First-principles data

At the PBE0-D3(BJ)//ωB97X-D3(BJ) level, the gas-phase dissociative ionization e⁻ + ScEt2(OH) → ScEt2 + OH⁺ + 2 e⁻ (remark: not checked against measurements) shows a thermochemical threshold energy at 0 K of 18.45 eV.